Simulation summary

PBE0-D3(BJ)//ωB97X-D3(BJ) predicts that the gas-phase dissociative ionization e⁻ + TaCl4(dmae) → TaCl3(dmae) + Cl⁺ + 2 e⁻ (dmae: 2-dimethylaminoethoxo) (remark: not checked against measurements) has a thermochemical threshold energy at 0 K of 16.89 eV. B2GP-PLYP-D3(BJ)//ωB97X-D3(BJ) gives the gas-phase dissociative ionization e⁻ + GaMe2(SH) → GaMe2 + SH⁺ + 2 e⁻ (remark: not checked against measurements) a thermochemical threshold energy at 0 K of 14.10 eV. PBE0-D3(BJ)//ωB97X-D3(BJ) predicts that the gas-phase dissociative electron attachment e⁻ + InMe(OSiMe3) → InMe⁻ + OSiMe3 (remark: not checked against measurements) has a thermochemical threshold energy at 0 K of 2.38 eV. PBE0-D3(BJ)//ωB97X-D3(BJ) predicts that the gas-phase dissociative ionization e⁻ + HfCl3(NCO) → HfCl3 + NCO⁺ + 2 e⁻ (remark: not checked against measurements) has a thermochemical threshold energy at 0 K of 17.13 eV. B2GP-PLYP-D3(BJ)//ωB97X-D3(BJ) predicts that the gas-phase dissociative ionization e⁻ + AlFBr2 → AlFBr⁺ + Br + 2 e⁻ (remark: not checked against measurements) has a thermochemical threshold energy at 0 K of 12.20 eV. PBE0-D3(BJ)//ωB97X-D3(BJ) gives the gas-phase dissociative ionization e⁻ + GaMe2 → GaMe + CH3⁺ + 2 e⁻ (remark: not checked against measurements) a thermochemical threshold energy at 0 K of 11.44 eV. r2SCAN-D4//ωB97X-D3(BJ) gives the gas-phase dissociative electron attachment e⁻ + Zn(allyl)Me → ZnMe + allyl⁻ (remark: not checked against measurements) a thermochemical threshold energy at 0 K of 1.86 eV. ωB97M-V//ωB97X-D3(BJ) gives the gas-phase dissociative ionization e⁻ + SiF3(hfac) → SiF2(hfac) + F⁺ + 2 e⁻ (hfac: hexafluoroacetylacetonato) (remark: not checked against measurements) a thermochemical threshold energy at 0 K of 21.89 eV. PBE0-D3(BJ)//ωB97X-D3(BJ) predicts that the gas-phase dissociative ionization e⁻ + NbMe5 → NbMe4⁺ + CH3 + 2 e⁻ (remark: not checked against measurements) has a thermochemical threshold energy at 0 K of 7.95 eV. CCSD(T)//ωB97X-D3(BJ) gives the gas-phase dissociative electron attachment e⁻ + AlMe2(NHMe) → AlMe2 + NHMe⁻ (remark: not checked against measurements) a thermochemical threshold energy at 0 K of 3.97 eV. ωB97M-V//ωB97X-D3(BJ) predicts that the gas-phase dissociative electron attachment e⁻ + WOF4 → WF4 + O⁻ (remark: not checked against measurements) has a thermochemical threshold energy at 0 K of 5.40 eV. PBE0-D3(BJ)//ωB97X-D3(BJ) gives the gas-phase dissociative electron attachment e⁻ + CuCp(C2Me2) → Cu(C2Me2)⁻ (as loosely held pieces) + Cp (C2Me2: 2-butyne) (remark: not checked against measurements) a thermochemical threshold energy at 0 K of 2.64 eV. ωB97M-V//ωB97X-D3(BJ) predicts that the WF4 + H⁻ channel of DEA to gaseous WHF4 (remark: not checked against measurements) has a thermochemical threshold energy at 0 K of 1.52 eV. CCSD(T)//ωB97X-D3(BJ) predicts that dissociative ionization of gaseous SF4Cl into SF4 + Cl⁺ + 2 e⁻ by electron impact (remark: not checked against measurements) has a thermochemical threshold energy at 0 K of 13.01 eV. CCSD(T)//ωB97X-D3(BJ) gives the gas-phase dissociative electron attachment e⁻ + TiMe3 → TiMe2 + CH3⁻ (remark: not checked against measurements) a thermochemical threshold energy at 0 K of 2.82 eV. B2GP-PLYP-D3(BJ)//ωB97X-D3(BJ) gives the gas-phase dissociative ionization e⁻ + GeCpCl3 → GeCl3 + Cp⁺ + 2 e⁻ (remark: not checked against measurements) a thermochemical threshold energy at 0 K of 10.88 eV. PBE0-D3(BJ)//ωB97X-D3(BJ) gives gas-phase ScCl3⁺ production via e⁻ + ScCl3(CO) → ScCl3⁺ + CO + 2e⁻ (remark: not checked against measurements) a thermochemical threshold energy at 0 K of 11.42 eV. ωB97M-V//ωB97X-D3(BJ) predicts that dissociative electron capture by RuF2(OH) in the gas phase giving RuF2 + OH⁻ (remark: not checked against measurements) has a thermochemical threshold energy at 0 K of 0.71 eV. CCSD(T)//ωB97X-D3(BJ) gives the NH2⁺ + TaCl + 2e⁻ fragmentation channel of gas-phase TaCl(NH2) under electron impact (remark: not checked against measurements; a ground state's spin is unsure) a thermochemical threshold energy at 0 K of 15.69 eV. ωB97M-V//ωB97X-D3(BJ) gives the gas-phase dissociative electron attachment e⁻ + nPrCOOH → CH3CH2CH2CO2 + H⁻ (parent molecule: butyric acid) (remark: not checked against measurements) a thermochemical threshold energy at 0 K of 3.93 eV. r2SCAN-D4//ωB97X-D3(BJ) predicts that dissociative attachment of an electron to an isolated Ga(OSiH3) molecule yielding SiH3O⁻ and atomic Ga (remark: not checked against measurements) has a thermochemical threshold energy at 0 K of 1.82 eV. B2GP-PLYP-D3(BJ)//ωB97X-D3(BJ) gives the dissociative attachment of a free electron to NbOCl (gas phase, products NbO⁻ and Cl) (remark: not checked against measurements; spin-contaminated) a thermochemical threshold energy at 0 K of 3.48 eV. CCSD(T)//ωB97X-D3(BJ) predicts that the dissociative attachment of a free electron to MoHCl4 (gas phase, products MoCl4⁻ and H) (remark: not checked against measurements) has a thermochemical threshold energy at 0 K of -1.49 eV. r2SCAN-D4//ωB97X-D3(BJ) gives the gas-phase dissociative ionization e⁻ + iPr → C3H6⁺ + H + 2 e⁻ (parent molecule: isopropyl radical) (remark: not checked against measurements) a thermochemical threshold energy at 0 K of 11.06 eV. B2GP-PLYP-D3(BJ)//ωB97X-D3(BJ) gives the gas-phase dissociative electron attachment e⁻ + SiMeF2 → SiMeF + F⁻ (remark: not checked against measurements) a thermochemical threshold energy at 0 K of 1.86 eV. PBE0-D3(BJ)//ωB97X-D3(BJ) predicts that the gas-phase ion-pair formation e⁻ + AlOCl → AlCl⁺ + O⁻ + e⁻ (remark: not checked against measurements) has a thermochemical threshold energy at 0 K of 11.91 eV. r2SCAN-D4//ωB97X-D3(BJ) predicts that the gas-phase dissociative ionization e⁻ + SnH2Ph → SnHPh⁺ + H + 2 e⁻ (remark: not checked against measurements) has a thermochemical threshold energy at 0 K of 9.71 eV. r2SCAN-D4//ωB97X-D3(BJ) gives the gas-phase dissociative ionization e⁻ + GaMe(OSiH3) → Ga(OSiH3) + CH3⁺ + 2 e⁻ (remark: not checked against measurements) a thermochemical threshold energy at 0 K of 10.95 eV. ωB97M-V//ωB97X-D3(BJ) predicts that the gas-phase ion-pair formation e⁻ + AlH3(PMe3) → AlH3⁻ + PMe3⁺ + e⁻ (remark: not checked against measurements) has a thermochemical threshold energy at 0 K of 8.60 eV. ωB97M-V//ωB97X-D3(BJ) predicts that the gas-phase dissociative ionization e⁻ + Ru(allyl)I(CO) → RuI(CO) + allyl⁺ + 2 e⁻ (remark: not checked against measurements; a ground state's spin is unsure) has a thermochemical threshold energy at 0 K of 11.17 eV. PBE0-D3(BJ)//ωB97X-D3(BJ) predicts that the gas-phase dissociative ionization e⁻ + GaHMe2 → GaHMe + CH3⁺ + 2 e⁻ (remark: not checked against measurements) has a thermochemical threshold energy at 0 K of 13.12 eV. B2GP-PLYP-D3(BJ)//ωB97X-D3(BJ) predicts that the gas-phase dissociative ionization e⁻ + CuCl(PMe3) → CuCl⁺ + PMe3 + 2 e⁻ (remark: not checked against measurements) has a thermochemical threshold energy at 0 K of 12.57 eV.